First-principles data

Task: estimate the r2SCAN on r2SCAN+rVV10 geometries result for the reaction Si-CH3 + NH3 → Si-NH2 + CH4 of one molecule with one Si-CH3 bond in Si₃₆N₂₂C₂₈H₅₄ model of a-SiCN:H at 39 at% H (a single typical 1.87 Å bond between the attacked Si (bound to 2 N, 2 C) and the leaving C (bound to 3 H, 1 Si, angles to the bond 107°, 111°, 115°)) (remark: barely checked against measurements; the glass is a bond-switching model; other bonds change too; probably about 0.2 eV too low, to judge by coupled cluster on molecules; includes the molecule's move from another atom, where it may react more easily).
Answer: E_TS − E(lowest state of the molecule beside the bond) 1.38 eV

Task: estimate the optB88-vdW//rev-vdW-DF2 result for MoHO2Br adsorbed on Mo(110) (remark: the same calculation in rev-vdW-DF2 missed its lab check; some starts fell apart, so it may be short-lived).
Answer: E_form using solid Mo and HBr, H₂O and H₂ gases as references -4.67 eV

Task: estimate the rev-vdW-DF2//r2SCAN+rVV10 result for the removal of one surface atom as GeBr4(g) on (100)-(2×1) Si₀.₅Ge₀.₅ with a single H on each dimer atom, after trading 3.3 H per nm² for Br (1.23 nm² slab cell) (remark: not checked against measurements; an upper bound; one random arrangement of the alloy).
Answer: ΔE_removal at the most favorable site found, with any ligands drawn from the surface 7.02 eV

Q: What does HSE06 on r2SCAN geometries give for a Zn atom (bonded to 3 O and 1 H; to 4 O without the defect; 1.82 Å from the defect) at an O vacancy holding one H (charge -1; as H on metal; the missing O was bonded to 2 In, 1 Ga and 1 Zn; nearest metals Zn at 1.8 Å, Ga at 1.9 Å, In at 2.0 Å, In at 2.6 Å and In at 3.8 Å) in amorphous InGaZnO4 of low density (5.24 g/cm³) (remark: such values missed their lab check; a learned potential made the glass; it may ionize in a larger cell; metals trap two of the electrons, and in HSE06 such forms are almost never as stable as charge +1)?
A: The zinc-67 quadrupolar coupling C_Q is 29.3 MHz.

Task: estimate the r2SCAN+rVV10//rev-vdW-DF2 result for *CH₃CNHCH₃ → *CH₃CNHCH₂ + *H over Ir(111) (remark: the same calculation in rev-vdW-DF2 missed its lab check).
Answer: transition-state energy relative to the adsorbed reactant 0.92 eV

Task: estimate the DD-PBE0 result for interstitial O in amorphous Ga-Zn oxide (Ga:Zn = 1:2) (at a site where it rests at charge 0 as a peroxide ion, with O bonded to Zn at 1.97 Å, Ga at 2.21 Å, Zn at 2.24 Å, and O bonded to Zn at 1.93 Å, Zn at 2.00 Å, Fermi level at the conduction band minimum, against ½O2) (remark: a learned potential made the glass; not checked against measurements, and a related check on crystals missed; one site in one model).
Answer: energy of formation for charge state 0 1.00 eV

Task: estimate the RPBE//rev-vdW-DF2 result for *CH₂OH → *HCHO + *H on NbSi₂(10-12) (Si-terminated) (remark: not checked against measurements; the surface itself rearranges).
Answer: surface reaction energy ΔE, each adsorbate in its own cell -0.50 eV

Task: estimate the HSE06 ΔSCF on r2SCAN+rVV10 geometries result for a C atom (in CF; bonded to F, and to N and Al of the surface) of reacted CF2 (split into CF (on Al and N) and F (on Al)) on bare AlN(10-10) surface (at a coverage of 1.08/nm²) (remark: its lab check passed, but had no case like this; other products may be lower; less sure, as electrons probably drifted into a level that the hole pulls down).
Answer: C 1s core-level binding energy (CLBE, from the surface's pre-adsorption vacuum level, aligned to one measured peak) 292.18 eV

Q: What does scalar-relativistic r2SCAN give for an isolated pair of neutral Ni and Ba atoms (lowest electronic state found, classical scattering by the repulsive part of the potential, Ba striking Ni at rest, by laboratory energy) (remark: not checked against measurements)?
A: The nuclear stopping cross-section ε_n at an incident energy of 334 eV is 583 eV Å², the nuclear stopping cross-section ε_n at an incident energy of 1002 eV is 1150 eV Å², the nuclear stopping cross-section ε_n at an incident energy of 3340 eV is 2190 eV Å² and the nuclear stopping cross-section ε_n at an incident energy of 10019 eV is 3490 eV Å².

Task: estimate the LC-ωPBE-D3(BJ)/SMD//B3LYP-D4 result for H₂O + GeH(SiH₃)₃ → H₂ + Ge(OH)(SiH₃)₃ (in water) (solutes in molecular (undissociated) form, 1 M in pure water, implicit solvation only) (remark: checked against only a few measurements).
Answer: reaction free energy at 25 °C 21.8 kJ mol⁻¹

Q: What does HSE06 give for the Σ21 (4-21)[11-2] symmetric tilt grain boundary in rock-salt MgO (remark: not checked against measurements)?
A: The separation work is 2.11 J/m2.

Q: What does r2SCAN give for the B20 CoSi(001) / 15.6 O atoms per nm² / B20 CoSi(001) junction (listed from the bottom up, close-packed rows parallel) (remark: an idealized interface; a lower structure may exist)?
A: The σ_Bader(O) is -26.1 e/nm².

Q: What does r2SCAN+rVV10 give for AlCl₃ adsorption on chlorinated rutile-phase TiO₂(110) (2.6 Cl_t and 2.6 Cl_br per nm²) (0.87 intact molecules per nm²) (remark: not checked against measurements; depends on the slab's thickness)?
A: The binding energy relative to ½ Al₂Cl₆ (negative = more stable than ½ Al₂Cl₆) is -1.05 eV.

Q: What does transition-state theory on r2SCAN+rVV10 give for the reaction WCl4* + H2 → WHCl3* + HCl on a-Si₃N₄ (4.3 NH₂/nm², 4.3 NH/nm²) after the reaction N-H* + WCl₅ → N-WCl₄* + HCl (surface cell area 1.16 nm², p = 10 Pa) (remark: not checked against measurements; its edge-sharing tetrahedra may be unusually reactive; one patch of a glass that a learned potential made; the slab has a lower form)?
A: The Arrhenius activation energy referenced to the adsorbed state at 250 °C is 1.20 eV, the lg(A/s⁻¹) for the forward reaction of the adsorbed reactant, T = 250 °C is 10.5, the log k (base 10, k in s⁻¹) for the surface reaction from the adsorbed state at 250 °C is -1.1, the log10 of the rate constant of the reverse reaction in s⁻¹ at 250 °C is 8.4, the Arrhenius activation energy of the gaseous product's desorption step, 250 °C is 0.43 eV and the log10 of the product desorption prefactor in s⁻¹ (250 °C) is 15.1.

Task: estimate the ωB97M-V//PBE0-D3(BJ) result for gaseous [W(OMe)5]2 (remark: a ground state's spin is unsure).
Answer: multiplicity (2S + 1) of the ground state 3

Q: What does ωB97M-V/C-PCM//B3LYP-D4 give for Si–O bond cleavage by aqueous HF₂⁻ in the low-k organosilicate cluster model Si(CH₃)₂F-OSiH₃ (1 M etchant, 3 more waters treated explicitly, associative channel) (remark: this method missed its lab check)?
A: The effective activation Gibbs energy at 25 °C (maximum rise above the lowest preceding minimum, reactants included) is 66.3 kJ mol⁻¹ and the log10 of the pseudo-first-order Eyring rate constant per bond in s⁻¹ at 25 °C and 1 mol/L etchant is 1.2.

Q: What does rev-vdW-DF2//r2SCAN+rVV10 give for the etch step *WF + *F → WF2(g) (the W is an adatom, and takes F from the terrace) on W(110) with 3.5 F per nm² on its terrace (1.13 nm² cell) (remark: not checked against measurements)?
A: The barrier height is 0.62 eV and the reverse reaction barrier with the products still adsorbed is 0.83 eV.

Task: estimate the LDA result for La,F-codoped polar orthorhombic Hf₀.₅Zr₀.₅O₂ (Pca2₁) with La on 12.5% of cation sites and F on 6.25% of anion sites (zero stress, one Hf₁₄Zr₁₄La₄O₆₀F₄ SQS supercell, coherent switching, oxygen moving across the cation planes, Pbcm pathway) (remark: the same calculation in r2SCAN+rVV10 missed its lab check; real films switch at far lower fields).
Answer: E_c,int from the path's maximum slope, forward direction 17.3 MV/cm and intrinsic E_c from the steepest slope of the path (backward) 15.2 MV/cm

Task: estimate the r2SCAN+rVV10 result for the reaction O-Sn(NMe2)3* + O3 → O-Sn(NMe2)2(NMeCH2-OOOH)* (oxidant's insertion; following O-H* + Sn(NMe2)4 → O-Sn(NMe2)3* + HNMe2; the grafted Sn is bonded to one O of the surface) on α-cristobalite SiO2(101) with 4.9 single silanols per nm² (1.63 nm² cell).
Answer: d(C–O) at the TS (bond formed) 3.56 angstrom, d(H–O) at the TS (bond formed) 1.34 angstrom, d(C–H) at the TS (bond cleaved) 1.28 angstrom and lower bound on ν_imag at the transition state 633 cm-1

Task: estimate the r2SCAN+rVV10 result for isolated Hf atom on defective free-standing ML 1H-MoS₂ (one V_S, upper S sublayer) (adsorption geometry, approach from the underside).
Answer: net Bader charge of Hf 1.53 e, m_Hirshfeld(Hf) 0.99 μ_B, total spin moment of the cell 4 μ_B, shortest Hf–S interatomic distance 2.31 angstrom and shortest Hf–Mo interatomic distance 3.25 angstrom

Q: What does r2SCAN give for cubic NbN (niobium mononitride) (space group Fm-3m, no. 225) (under uniaxial tension along [111], all other stress components relaxed) (remark: in r2SCAN the structure is unstable, or nearly so, even before it's strained)?
A: The lateral strain normal to both the tensile axis and [1-10] at 15% elongation is -5.4 %, the lateral strain normal to both the tensile axis and [1-10] at 17.5% elongation is -6.0 %, the lateral strain normal to both the tensile axis and [1-10] at 20% elongation is -6.5 %, the lateral strain normal to both the tensile axis and [1-10] at 22.5% elongation is -6.9 %, the lateral strain normal to both the tensile axis and [1-10] at 25% elongation is -7.3 % and the lateral strain normal to both the tensile axis and [1-10] at 27.5% elongation is -7.5 %.

Q: What does r2SCAN+rVV10 give for one Bi atom on free-standing monolayer 1H-MoS2 with Nb in place of one Mo (remark: not checked against measurements; assumes that the spin changes freely)?
A: The out-of-plane migration barrier through the layer from the landing site is 7.82 eV.

Q: What does ωB97M-V//ωB97X-D3(BJ) give for dissociative electron capture by gaseous AuF₂ to give AuF⁻ and atomic fluorine (remark: not checked against measurements; includes a large, rough spin-orbit shift)?
A: The thermochemical reaction threshold ΔE(0 K) is 0.94 eV.

Task: estimate the TASK on r2SCAN geometries result for the coherent twin boundary with (111) as the twin plane in cubic ZnS (zinc sulphide) (space group F-43m, no. 216) (rotation twin, 3% tensile strain normal to the plane, including the work done against that constant stress, repeat distance 36 Å) (remark: not checked against measurements; a shift away from the gap comes only from the repetition).
Answer: theoretical band gap reduction -0.005 eV, VBM shift relative to the perfect crystal 0.002 eV and conduction band offset relative to the perfect crystal (positive upward) 0.007 eV